{"formula": "8H-zinc sulphide", "sg": "P6_3mc, No. 186", "experimental value": "a = 3.82, c = 24.96 Å (8H)", "xc": "DFT (PBEsol)", "lattice constant a [Å]": 3.788, "lattice constant c [Å]": 24.77}
{"formula": "HfSnS2Se2", "sg": "C2, No. 5", "case": "Al substituting for Sn (Al_Sn), 1 in 5", "xc": "DFT (PBE)", "lattice constant a [Å]": 8.706, "lattice constant b [Å]": 10.60, "lattice constant c [Å]": 6.026, "mean distance from the doped site to its 4 nearest neighbours [Å]": 2.333, "change in volume per atom [%]": -0.951}
{"formula": "MnRhP4", "sg": "P2/m", "xc": "DFT-LDA", "lattice constant a [Å]": 5.023, "lattice constant b [Å]": 2.766, "lattice constant c [Å]": 5.712, "density [g/cm³]": 5.896, "mean distance to the nearest neighbour [Å]": 2.232, "β of the conventional cell [°]": 90.02}
{"formula": "In2Ga3As5", "sg": "C2, No. 5", "xc": "DFT (PBEsol)", "lattice constant a [Å]": 13.00, "lattice constant b [Å]": 5.834, "lattice constant c [Å]": 9.194, "density [g/cm³]": 5.458, "mean distance to the nearest neighbour [Å]": 2.490, "β of the conventional cell [°]": 134.8}